Computed values

* UCuSb2 (P4/nmm), Co substituting for Cu, 1 in 8: PBEsol (remark: doubtful) lattice constant a 4.296 Å, lattice constant c 9.220 Å, mean distance from the doped site to its 4 nearest neighbours 2.624 Å, change in volume per atom -0.755 %